Simulation summary

CaHg2Cl6 in Pnnm by r2SCAN+rVV10 => compression modulus 33 GPa
Rb2ThF6 in P-62m by r2SCAN+rVV10 => compression modulus 52 GPa